Computed values

Formula & Symmetry & System & Method & Remark & Result \\
\hline
reaction 3 MoO2Br2(g) + 4 SiHCl3(g) + 4 H2(g) → MoSi2(s) + 2 MoOBr3(g) + 2 SiCl4(g) + 4 HCl(g) + 4 H2O(g) & - & - & ωB97M-V with measured sublimation enthalpies and rev-vdW-DF2's formation energy of the solid & this method missed its lab check & ΔH(298 K) of reaction -0.31 eV \\
wurtzite gallium mononitride & - & Ga-site Hg, charge -1, no free-carrier scattering, 1e20 defects/cm³, averaged over directions & HSE06 (partly with r2SCAN force constants) + T-matrix and Boltzmann transport & the same calculation in r2SCAN missed its lab check on dopants that give free carriers; the defect's scattering is probably a little low; from a small supercell, whose images affect the defect strongly & phonon thermal conductivity at room temperature with mean free paths limited to 20 nm by boundary scattering 16.9 W m-1 K-1; phonon thermal conductivity at room temperature with mean free paths limited to 100 nm by boundary scattering 36.2 W m-1 K-1; phonon thermal conductivity at room temperature with mean free paths limited to 1000 nm by boundary scattering 59.2 W m-1 K-1 \\
the reaction Al(CH3)3Cl* + RuCl3* → Al(CH3)2Cl* + Ru(CH3)Cl3* on Al-terminated RuAl(100) & - & - & rev-vdW-DF2 & this method puts whole depositions too far uphill; an adsorbate has partly split; a bond is so stretched that an adsorbate may be little more than its pieces & Δ$_{r}$E for separately adsorbed species -0.43 eV \\
diamond cubic elemental silicon & Fd$\bar{3}$m, No. 227 & substitutional Ag dopant, in its lowest form at each charge & r²SCAN & - & lowest eigenvalue of the elastic dipole tensor in charge state -2, with the Fermi level at the VBM (positive for lattice expansion) -2.0 eV; middle principal elastic dipole moment at charge -2, Fermi level at VBM (sign convention: positive expands the crystal) 4.6 eV; largest elastic dipole eigenvalue at charge -2, Fermi energy at the valence-band maximum (positive if the lattice expands) 4.6 eV \\
a-In–Ga–Zn–O with cation ratio In:Ga:Zn = 2:2:1 & - & O atom (bonded to 1 In, 2 Ga and 1 Zn; 3.85 Å from the defect) at interstitial H (charge +1; as a hydroxyl; nearest metals Zn at 2.5 Å, Zn at 2.6 Å, Ga at 2.7 Å, In at 2.7 Å and In at 2.9 Å) & r²SCAN & such values missed their lab check; a learned potential made the glass & ¹⁷O NMR quadrupolar coupling parameter C_Q 1.32 MHz; asymmetry parameter of the nuclear quadrupole interaction 0.87 \\
a-SiO$_{2}$ slab with 4.1 surface OH per nm² & - & reaction tBuCOOH → O2CtBu* + H* (by O-H scission, opening one of the surface's Si-O bonds; tBuCOOH = pivalic acid), 1.45 nm² cell & HSE06-D3(BJ)//r2SCAN+rVV10 & not checked against measurements; one patch of a glass that a learned potential made; the slab has a lower form & energy change from isolated reactants to adsorbed products, surface annealed -0.73 eV \\
the gas-phase dissociation Au(PMe3) → Au + PMe3 & - & - & PBE0-D3(BJ)//ωB97X-D3(BJ) & not checked against measurements & BDE at 0 K 1.45 eV \\
fluorinated rutile GeO$_{2}$(110) surface with 5.6 terminal and 5.6 bridging F atoms per nm² & - & etch step *GeF + *O + HF(g) + H2O(g) → *GeF-F + *O-H + H2O(g) (HF splitting its H-F bond over GeF and O, with H2O as the proton's relay), 1.07 nm² cell & rev-vdW-DF2//r2SCAN+rVV10 & not checked against measurements; sensitive to the slab's thickness & co-adsorption energy of both molecules before reaction (negative if bound) -0.79 eV \\
OH adsorbed on bare Mo(110) & - & coverage 0.89 per nm², intact & RPA@PBEsol//r2SCAN+rVV10 & not checked against measurements & adsorption energy, defined as E(adsorbate/surface) − E(surface) − E(free adsorbate) -4.07 eV \\
hydroxylated m-HfO$_{2}$($\bar{1}$11) with terminal and bridging OH coverages of 2.3 and 2.3 nm⁻² & - & intact adsorbed HCl, coverage 0.76 per nm² & r2SCAN on r2SCAN+rVV10 geometries & at best metastable, as a reacted form is lower & vacuum level (VL) shift due to the adsorbate, referenced to the adsorbate-free surface 0.04 eV \\
melt-quenched amorphous InGaZnO$_{4}$ (quench rate 3 K/ps) & - & O atom (bonded to 1 In and 2 Ga at 1.84 to 2.15 Å), defect-free, quenched sample 2 & r²SCAN & such values missed their lab check; a learned potential made the glass & ¹⁷O NMR quadrupolar coupling parameter C_Q 5.08 MHz; asymmetry parameter of the nuclear quadrupole interaction 0.53 \\
bare Ru(0001) versus AlN(0001), with NH2 on three in four of the top Al atoms and NH3 on the rest & - & initial uptake of tricarbonyl(trimethylenemethane)ruthenium after the inhibitor (dimethylamino)trimethylsilane (100 Pa; a layer with a one-molecule gap in each cell wherever it stays), precursor at 10 Pa & transition-state theory on optB88-vdW//r2SCAN+rVV10 (no better than guessing on published processes) & r2SCAN+rVV10 missed its lab check on sticking probabilities; first steps on ideal surfaces, not a film's selectivity; this approach missed its lab check on selectivity; uptake on AlN may be too low; uptake on Ru(0001) may be too high & base-10 logarithm of the uptake rate on Ru(0001) relative to AlN at 150 °C 16.9; base-10 logarithm of the uptake rate on Ru(0001) relative to AlN at 250 °C 14.4; base-10 logarithm of the uptake rate on Ru(0001) relative to AlN at 350 °C 12.6 \\
bare m-ZrO$_{2}$($\bar{1}$11) surface & - & N atom (bonded to 2 C and Si, and to Zr of the surface) of intact adsorbed SiMe3(NMe2), coverage 0.75 per nm² & HSE06 ΔSCF on r2SCAN+rVV10 geometries & its lab check passed, but had no case like this & N 1s binding energy (referenced to the vacuum level of the adsorbate-free surface, calibrated to one measured line) 404.29 eV \\
β-Si$_{3}$N$_{4}$(0001) surface with 6.0 NH$_{2}$/nm² and 6.0 NH/nm² & - & reaction N-H* + Ta(NtBu)(NEt2)3 → N-Ta(NtBu)(NEt2)2* + HNEt2 (first ligand exchange), 1.50 nm² cell & HSE06-D3(BJ)//r2SCAN+rVV10 & r2SCAN+rVV10 missed its lab check on barriers; includes a rearrangement after desorption & energetic span of the reaction path, desorption included (largest rise from any state to a later one) 1.41 eV \\
breakdown of CH$_{3}$C(C)CO already adsorbed on ruthenium (0001) into CH$_{3}$CC* and CO* & - & - & harmonic transition-state theory on rev-vdW-DF2 & this method missed its lab check on barriers & log10 k$_{f}$(200 °C) in s⁻¹ 5.6; log10 k$_{f}$(300 °C) in s⁻¹ 7.1; log10 k$_{f}$(400 °C) in s⁻¹ 8.1; log10 of the reverse rate coefficient in s⁻¹ per surface site at 300 °C, for unit coverages of the reacting species 0.8 \\
gas-phase reaction Ir(acac)3 → Ir(acac)2 + acac & - & acac: acetylacetonato & a collision-limit estimate on PBE0-D3(BJ) & not checked against measurements & log10 of the upper-bound first-order rate constant (s⁻¹) in the high-pressure limit at 200 °C -11.5; log10 of the upper-bound first-order rate constant (s⁻¹) in the high-pressure limit at 300 °C -5.6; log10 of the upper-bound first-order rate constant (s⁻¹) in the high-pressure limit at 400 °C -1.4 \\
otherwise H-passivated (0001) surface of 4H-SiC & - & band of the Si-H stretch of SiH bonded to three C (one mode per cell) at the reacting site before the step Cl* + H* → HCl(g) (at two neighbouring top atoms (Si-Cl and Si-H)), 1.0 nm² cell & rev-vdW-DF2 & - & harmonic frequency 2125 1/cm \\
a-In–Ga–Zn–O with cation ratio In:Ga:Zn = 5:1:6 & - & In atom (with a share of the trapped electrons; neighbours O at 2.14, 2.17 and 2.18 Å; nearest metal In at 3.07 Å; 1.49 Å from the defect) at an O vacancy (charge 0; the missing O was bonded to 4 In; nearest metals In at 1.5 Å, In at 2.1 Å, In at 2.2 Å, In at 2.6 Å and Zn at 3.7 Å) & HSE06 ΔSCF on r2SCAN geometries & not checked against measurements; a learned potential made the glass & In 3d core-level binding energy shift relative to the In average in the defect-free film -0.38 eV \\
a-In-Ga-O (cation ratio In:Ga = 1:5) & - & O atom (bonded to 3 Ga; 2.76 Å from the defect) at interstitial H (charge -1; as a hydroxyl; nearest metals Ga at 2.5 Å, In at 2.5 Å, Ga at 2.5 Å, Ga at 2.8 Å and In at 2.9 Å) & HSE06 on r2SCAN geometries & such values missed their lab check; a learned potential made the glass; metals trap two of the electrons, and in HSE06 such forms are almost never as stable as charge +1 & ¹⁷O NMR quadrupolar coupling parameter C_Q 5.79 MHz \\
Al-terminated θ-CuAl2(110) / about 5 Å of melt-quenched TaN / Al-terminated θ-CuAl2(110) junction & - & the lowest in energy of 3 small samples, listed from the bottom up, close-packed rows parallel & LAK + Landauer transport & the same calculation in r2SCAN missed its lab check on sharp joins of pure metals; a learned potential made the glass; the film has reacted with the leads & resistance-area product 3.37 fΩ m²; mean electron reflection probability 74.7 %; ballistic Landauer conductance per unit area 0.2217 ×10¹⁵ S/m² \\
anatase polymorph of TiO$_{2}$ with 1 O-site vacancy and substitution of 1 Ti by Pb per 8 formula units & - & lowest arrangement found, stress-free & HSE06 on r2SCAN+rVV10 geometries & the same calculation in r2SCAN+rVV10 missed its lab check; the rutile cell is partly reconstructed; the anatase cell is partly reconstructed; these methods wrongly put other TiO2 phases below rutile & relative energy (rutile = 0) -80.2 meV per formula unit \\
tantalum(IV) carbide (TaC) & Fm$\bar{3}$m, No. 225 & randomly distributed Ta vacancies, 12.0 per 100 lattice sites, or 24% of the Ta sites & LDA on PBEsol geometries & some light atoms bonded to each other & N(E$_{F}$) 0.31 states/(eV atom) \\
free pair of neutral potassium and molybdenum atoms & - & lowest electronic state found, relative to the separate atoms & scalar-relativistic LDA & not checked against measurements & pair potential V(r) at r = 0.25 Å 8507.3 eV; pair potential V(r) at r = 0.3 Å 5623.2 eV; pair potential V(r) at r = 0.35 Å 3906.4 eV; pair potential V(r) at r = 0.4 Å 2704.5 eV; pair potential V(r) at r = 0.45 Å 1931.7 eV; pair potential V(r) at r = 0.5 Å 1423.9 eV \\
the aqueous cleavage of the Si-O bond of Si(OSiH3)2(NH2)-OSiH3 (a cluster model of silicon oxynitride) by HF & - & 3 further explicit waters, etchant at 1 mol/L, an alternative to the lowest path found, associative path & ωB97M-V/C-PCM//B3LYP-D4 & this method missed its lab check; the vibrations don't confirm a saddle & overall free-energy barrier ΔG‡ (25 °C, largest climb from the reactants or any earlier minimum) 40.6 kJ/mol \\
amorphous In-Ga-Zn oxide (In:Ga:Zn = 1:1:4) & - & H atom (neighbours Zn at 1.78 Å (which has 4 O), Zn at 1.79 Å (3 O); nearest O at 2.38 and 2.42 Å) with the most spin in its sphere at interstitial H (charge 0; as H on metal; nearest metals Zn at 1.8 Å, Zn at 1.8 Å, Ga at 3.1 Å, In at 3.1 Å and Zn at 3.2 Å) & HSE06 on r2SCAN geometries & a learned potential made the glass; the structure isn't a minimum in HSE06; this form is never the stable one in HSE06 & ¹H isotropic hyperfine coupling constant 789 MHz; principal value of A(¹H) with the smallest magnitude 786 MHz; ¹H hyperfine coupling tensor principal component (intermediate in magnitude) 789 MHz; principal ¹H hyperfine coupling constant of greatest magnitude 791 MHz \\
a-In–Ga–Zn–O with cation ratio In:Ga:Zn = 1:2:1 & - & Zn atom (bonded to 4 O; 3.40 Å from the defect) at an O vacancy (charge +2; the missing O was bonded to 3 Ga; nearest metals Ga at 2.5 Å, Ga at 2.7 Å, Ga at 3.3 Å, Zn at 3.3 Å and Zn at 3.4 Å) & LAK on r2SCAN geometries & such values missed their lab check; a learned potential made the glass; includes a lasting rearrangement of the glass & ⁶⁷Zn quadrupole coupling C_Q (eQV_zz/h) -30.7 MHz \\
rutile titanium(IV) oxide & - & complex of a H interstitial and a H interstitial, charge +2, C1 symmetry, atom: the other of the defect's two H, with 1 O and 1 Ti as neighbours & r²SCAN & the perfect host has unstable modes in r2SCAN & ω$_{E}$ (stiffest axis, all other atoms clamped) 3411 1/cm; single-atom vibrational frequency along the axis of intermediate stiffness with all other atoms frozen 1046 1/cm; lowest vibrational wavenumber from the single-atom partial Hessian (all other atoms frozen) 733 1/cm \\
a-In–Ga–Zn–O with cation ratio In:Ga:Zn = 3:1:1 & - & O atom (bonded to 2 In and 1 Ga; to 3 In and 1 Ga without the defect; 2.54 Å from the defect) at interstitial H (charge +1; as a hydroxyl; nearest metals Zn at 2.5 Å, In at 2.7 Å, Zn at 2.7 Å, In at 2.8 Å and Zn at 2.8 Å) & LAK on r2SCAN geometries & such values missed their lab check; a learned potential made the glass & ¹⁷O NMR quadrupolar coupling parameter C_Q 3.89 MHz \\
Si(001) 2×1 surface with the first layer replaced by Ge, without co-adsorbates & - & reaction SiH2Cl* → SiH2* + Cl* (decomposition of an adsorbed fragment; the group's Cl moves to a surface Ge atom that is three or more bonds from its site, and its Si atom bonds to a surface Ge atom that is two bonds from its site) at the two atoms of one dimer (Ge-SiH2Cl and Ge-Cl), 2.36 nm² cell & r2SCAN+rVV10 & not checked against measurements; a state with two lone dangling bonds may have a lower, spin-polarized form & net energy change on reaction, ΔE 0.30 eV \\
amorphous ZrO2 between TiN(001) electrodes with 5.2 more O per nm² & - & interstitial O (1.7 Å into the amorphous ZrO2 from the electrode's outer plane; nearest its centre are O at 0.0 Å, Ti at 1.9 Å and Zr at 2.0 Å) in a stack & PBEsol on r2SCAN geometries & atoms' shifts narrowly missed their lab check; one small model of the interface; includes a wider rearrangement of the stack; atoms move off their sites & N 1s ΔBE due to the defect (initial state, single atom, r = 3.5 Å from the defect centre) -0.17 eV; defect-induced initial-state O 1s binding-energy shift for one atom 3.6 Å from the defect center (lower-valued of 2 site types at that distance) -0.09 eV; defect-induced initial-state O 1s binding-energy shift for one atom 3.6 Å from the defect center (higher-valued of 2 site types at that distance) 0.05 eV; N 1s ΔBE due to the defect (initial state, single atom, r = 3.6 Å from the defect centre) -0.14 eV \\
tungsten monocarbide (WC) & P$\bar{6}$m2, No. 187 & Ni interstitial & RPBE on r2SCAN geometries & not checked against measurements & solution energy of Ni relative to bulk Ni 5.44 eV \\
Ge(100)-(2×1):H with one H per dimer atom & - & Ge2H6 adsorbed, 1.28 nm² cell & r2SCAN+rVV10 & - & closest Ge···H contact, Ge of the molecule to H of the surface 2.89 Å \\